Formula, Symmetry, System, Theory, Remark, Result
Ba2Sc2O5, Pbam, "S substituting for O (site 2 of 3), 1 in 20", PBEsol, -, calculated widest gap near the Fermi level 2.387 eV; calculated gap between filled and empty levels 2.387 eV
tetragonal potassium silver selenide KAgSe (100), P4/nmm, 8.9 Å film, PBEsol, -, surface energy 0.37 J/m²
orthorhombic ordered Rh4Ni3Sn0.5Ge0.5, Cmmm, -, PBEsol, -, mean distance from Sn to its 12 nearest neighbours 2.673 Å
AgAu3Hg4SeS3, P1, -, r2SCANh, doubtful: it includes the strain energy of another functional's geometry, energy of mixing from AgAu3Hg4S4 and AgAu3Hg4Se4 in the P-1 structure 1.377 meV/atom
tetragonal Sc-Ru-In compound Sc4Ru3In, P4/mmm, "Zr-for-Sc substitution (ZrSc), 1 in 16", PBEsol, -, density of states within about 0.4 eV of the Fermi level 0.520 states/eV per atom
tetragonal SiS2, I-42d, "Se-for-Si substitution (SeSi), 1 in 8", SevenNet-0 (machine-learned potential), -, substitution energy 3.01 eV
trigonal lead cadmium iodide Pb2CdI6, P-31m, -, PET-OMAD-S+D3(BJ) (machine-learned potential), -, volume 36.2 Å³ per atom
tetragonal vanadium cobalt nickel silicide V2CoNi2Si4 (100), I4mm, 5.7 Å film, HSE06, -, calculated band gap 0.00 eV
hexagonal Mg-Pt-Sn compound Mg2PtSn (11-20), P63/mmc, 11.5 Å film, r2SCAN+SOC, -, work function 4.18 eV
rhombohedral ordered Hf0.6Zr0.2Ti0.2N, R3m, -, r2SCAN+SOC, -, density of states within about 0.4 eV of the Fermi level 0.321 states/eV per atom
orthorhombic AlSiP3 (001), Pnma, 6.1 Å film, HSE12s, -, calculated band gap 1.81 eV
K2NaNbSe4, I-42m, "(100) surface, 8.0 Å film", LDA, "doubtful: the cells may differ in a second way, such as a distortion that only some of them made, so their differences needn't come from the stated change", ionization energy 5.91 eV
orthorhombic cesium vanadium selenide CsVSe3 (110), C2221, 19.4 Å film, HISS, doubtful: it includes the strain energy of another functional's geometry, surface energy 0.11 J/m²
delta-Al3Pd2, -, "Cu-for-Pd substitution (CuPd), 1 in 18", SOGGA, -, substitution energy 1.36 eV
Ge2SbSe3, P21/m, -, TM, -, density of states within about 0.4 eV of the Fermi level 0.217 states/eV per atom
monoclinic indium aluminum phosphide In2AlP3 (010), Cm, 18.3 Å film, PBEsol+D3(BJ), -, ionization energy 5.33 eV